Simulation summary

- monoclinic hafnium oxide, W–vacancy complex (WHf–VO), on the O site with 4 Hf neighbours at a mean 2.20 Å, net spin 1 μB at charge +1 and 2 μB at charge 0: HSE06 (remark: such values missed their lab check) structural relaxation energy of the q = +1 state from the atomic positions of the q = 0 state 0.84 eV, HR factor, q = +1, starting at the q = 0 geometry 19, effective vibrational quantum ħΩ at charge +1 along the generalized coordinate Q between charge states +1 and 0 36 meV, structural relaxation energy of the q = 0 state from the atomic positions of the q = +1 state 0.85 eV, HR factor, q = 0, starting at the q = +1 geometry 20, effective vibrational quantum ħΩ at charge 0 along the generalized coordinate Q between charge states +1 and 0 35 meV
- zinc-blende gallium arsenide, Be–vacancy complex (BeGa–VAs), net spin 0 μB at charge +2 and 1 μB at charge +1: HISS (remark: one charge is never the lowest (negative U); such values missed their lab check) structural relaxation energy of the q = +2 state from the atomic positions of the q = +1 state 0.48 eV, HR factor, q = +2, starting at the q = +1 geometry 35, effective vibrational quantum ħΩ at charge +2 along the generalized coordinate Q between charge states +2 and +1 13 meV, structural relaxation energy of the q = +1 state from the atomic positions of the q = +2 state 0.34 eV, HR factor, q = +1, starting at the q = +2 geometry 27, effective vibrational quantum ħΩ at charge +1 along the generalized coordinate Q between charge states +2 and +1 12 meV
- diamond cubic silicon, C–N complex (Cᵢ–Nᵢ), net spin 1 μB at charge 0 and 0 μB at charge -1: DD-r2SCAN (remark: such values missed their lab check) structural relaxation energy of the q = 0 state from the atomic positions of the q = -1 state 0.09 eV, HR factor, q = 0, starting at the q = -1 geometry 2.4, effective vibrational quantum ħΩ at charge 0 along the generalized coordinate Q between charge states 0 and -1 37 meV, structural relaxation energy of the q = -1 state from the atomic positions of the q = 0 state 0.09 eV, HR factor, q = -1, starting at the q = 0 geometry 2.3, effective vibrational quantum ħΩ at charge -1 along the generalized coordinate Q between charge states 0 and -1 38 meV
- rutile TiO2 (P42/mnm), Rh on Ti's site, net spin 2 μB at charge +1 and 1 μB at charge 0, in a metastable form at charge +1 and 0: DD-r2SCAN (remark: depends on the cell's size; such values missed their lab check) structural relaxation energy of the q = +1 state from the atomic positions of the q = 0 state 0.65 eV, HR factor, q = +1, starting at the q = 0 geometry 14, effective vibrational quantum ħΩ at charge +1 along the generalized coordinate Q between charge states +1 and 0 35 meV, structural relaxation energy of the q = 0 state from the atomic positions of the q = +1 state 0.70 eV, HR factor, q = 0, starting at the q = +1 geometry 15, effective vibrational quantum ħΩ at charge 0 along the generalized coordinate Q between charge states +1 and 0 35 meV
- α-quartz silica (P3₂21), S–Zr complex (SO–ZrSi), net spin 1 μB at charge -1 and 0 μB at charge -2: HISS (remark: it has rearranged away from the named sites; a lower electronic state was found; such values missed their lab check) structural relaxation energy of the q = -1 state from the atomic positions of the q = -2 state 2.52 eV, structural relaxation energy of the q = -2 state from the atomic positions of the q = -1 state 2.43 eV
- wurtzite aluminum nitride (P6₃mc), Ca–vacancy complex (CaAl–VN), net spin 0 μB at charge 0 and 1 μB at charge -1: HSE06 (remark: such values missed their lab check) structural relaxation energy of the q = 0 state from the atomic positions of the q = -1 state 0.81 eV, HR factor, q = 0, starting at the q = -1 geometry 15, effective vibrational quantum ħΩ at charge 0 along the generalized coordinate Q between charge states 0 and -1 46 meV, structural relaxation energy of the q = -1 state from the atomic positions of the q = 0 state 0.80 eV, HR factor, q = -1, starting at the q = 0 geometry 14, effective vibrational quantum ħΩ at charge -1 along the generalized coordinate Q between charge states 0 and -1 47 meV
- bixbyite indium oxide, Br-on-O substitution (BrO), net spin 0 μB at charge +3 and 1 μB at charge +2: HISS (remark: a lower electronic state was found; such values missed their lab check) structural relaxation energy of the q = +3 state from the atomic positions of the q = +2 state 2.16 eV, HR factor, q = +3, starting at the q = +2 geometry 55, effective vibrational quantum ħΩ at charge +3 along the generalized coordinate Q between charge states +3 and +2 37 meV, structural relaxation energy of the q = +2 state from the atomic positions of the q = +3 state 2.34 eV, HR factor, q = +2, starting at the q = +3 geometry 100, effective vibrational quantum ħΩ at charge +2 along the generalized coordinate Q between charge states +3 and +2 22 meV
- wurtzite gallium nitride, Mn–H complex (Mn(Ga)–Hᵢ), net spin 3 μB at charge +2 and 4 μB at charge +1: DD-r2SCAN (remark: the pair isn't bound at some charges; such values missed their lab check) structural relaxation energy of the q = +2 state from the atomic positions of the q = +1 state 0.58 eV, HR factor, q = +2, starting at the q = +1 geometry 14, effective vibrational quantum ħΩ at charge +2 along the generalized coordinate Q between charge states +2 and +1 36 meV, structural relaxation energy of the q = +1 state from the atomic positions of the q = +2 state 0.74 eV, HR factor, q = +1, starting at the q = +2 geometry 17, effective vibrational quantum ħΩ at charge +1 along the generalized coordinate Q between charge states +2 and +1 39 meV
- 3C-silicon carbide, Pt-on-Si substitution (PtSi), net spin 2 μB at charge 0 and 3 μB at charge -1: DD-r2SCAN (remark: the spin is unsure; such values missed their lab check) structural relaxation energy of the q = 0 state from the atomic positions of the q = -1 state 0.27 eV, HR factor, q = 0, starting at the q = -1 geometry 4.1, effective vibrational quantum ħΩ at charge 0 along the generalized coordinate Q between charge states 0 and -1 57 meV, structural relaxation energy of the q = -1 state from the atomic positions of the q = 0 state 0.31 eV, HR factor, q = -1, starting at the q = 0 geometry 4.5, effective vibrational quantum ħΩ at charge -1 along the generalized coordinate Q between charge states 0 and -1 59 meV